the RPA on formation and cohesion (on r²SCAN's orbitals) run on AgMg3Te4 (silver magnesium telluride) in P-43m, cubic finished: formation energy from exact exchange plus RPA correlation (EXX+RPA) = -0.70 eV/atom, cohesive energy in the random-phase approximation = 2.66 eV/atom
the RPA on formation and cohesion (on r²SCAN's orbitals) run on BiIn4Te3 in R-3m finished: formation energy from exact exchange plus RPA correlation (EXX+RPA) = -0.25 eV/atom, cohesive energy in the random-phase approximation = 2.63 eV/atom
the RPA on formation and cohesion (on r²SCAN's orbitals) run on Ba3SnO (barium tin oxide) in P63/mmc, hexagonal (remark: from white Sn) finished: formation energy from exact exchange plus RPA correlation (EXX+RPA) = -1.59 eV/atom
the RPA on formation and cohesion (on r²SCAN's orbitals) run on skutterudite-type NiP3 finished: formation energy from exact exchange plus RPA correlation (EXX+RPA) = -0.27 eV/atom, cohesive energy in the random-phase approximation = 3.84 eV/atom [experiment: formation enthalpy -157.8 kJ/mol (298 K, relative to white phosphorus)]
the RPA on formation and cohesion (on r²SCAN's orbitals) run on KTiW3Si8N16 in P-6m2, hexagonal (remark: from hcp Ti) finished: formation energy from exact exchange plus RPA correlation (EXX+RPA) = -1.04 eV/atom
the RPA on formation and cohesion (on r²SCAN's orbitals) run on CrOF in P-3, trigonal (remark: from antiferromagnetic bcc Cr, O2 molecules and F2 molecules) finished: formation energy from exact exchange plus RPA correlation (EXX+RPA) = -2.49 eV/atom